First-principles data

Task: estimate the r²SCAN+rVV10 result for Fm-3m NiSi2(111) on P-3m1 CaZn2As2(0001) (remark: this method failed a lab check: work of separation).
Answer: work of separation 1.16 J/m²

Task: estimate the r²SCAN+rVV10 result for P-3m1 TiS2(0001) on C2/m MnPS3(001).
Answer: work of separation 0.32 J/m², shortest distance across 3.63 Å and interface dipole 0.25 eV